Computed values

Within PBEsol, Tl2ClI [R-3m] (on the lattice of K2ClI) (remark: without LO-TO splitting) is found to have a highest optical phonon frequency at Γ of 112 cm⁻¹.
Within PET-OMat-S (machine-learned potential), Sc2InN3 [I4/mmm] (remark: without LO-TO splitting) is found to have a highest optical phonon frequency at Γ of 559 cm⁻¹.